Calculations on titanium-site tantalum in Ni₃TiAs₄ (P3̄m1) (1-in-4 replacement) with PBEsol yield a cell length a of 3.557 Å, a lattice constant c of 10.65 Å, a mean dopant-site bond length (CN = 8) of 2.663 Å and a relative variation of the volume per atom of 0.302 %.
Calculations on Zn substituting for In (next to 2 As and 2 P) in In3Ga3P5As (Cm) (16.7% Zn) with PBE yield a cell length a of 13.45 Å, a lattice constant b of 3.993 Å, a lattice constant c of 11.60 Å, a mean dopant-site bond length (CN = 4) of 2.436 Å and a relative variation of the volume per atom of -2.412 %.